Calculated properties

vdW-DF2 run on ordered W0.5Mo0.5O3 (Pmm2, #25) finished: energy per atom referenced to the Pmma-ordered phase with 67% unlike pairs = -0.906 meV per atom